Calculated properties

Q: What does harmonic transition-state theory on optB88-vdW//rev-vdW-DF2 give for the reaction Ru(CH3C(O)CHC(CH2)O)(acac)(CO)2* → Ru(acac)(CO)2* + CH3C(O)CHC(CH2)O* on Ru(0001) precovered with 15.7 Si per nm² (1.59 nm² cell, acac: acetylacetonate) (remark: the same calculation in rev-vdW-DF2 missed its lab check on clean surfaces' barriers; an adsorbed state may be short-lived; the search may have missed a lower arrangement of the layer; the barrier may be far too high, as the top wasn't joined to the reactant; no saddle, as the path falls straight to the products; further bonds break past the saddle)?
A: The log10 k_fwd (s⁻¹) at 200 °C is 5.7, the log10 k_fwd (s⁻¹) at 300 °C is 6.8 and the log10 k_fwd (s⁻¹) at 400 °C is 7.5.

Task: estimate the harmonic transition-state theory on rev-vdW-DF2 result for CH3CH2CH2CH2(ads) → CH3CH2CH2CH(ads) + H(ads) on the Rh(111) surface (remark: this method missed its lab check on barriers).
Answer: log10 k_fwd (s⁻¹) at 200 °C 10.2, log10 k_fwd (s⁻¹) at 300 °C 10.7, log10 k_fwd (s⁻¹) at 400 °C 11.1 and log10 of the backward rate constant in site⁻¹ s⁻¹ at 300 °C and unit coverages 7.2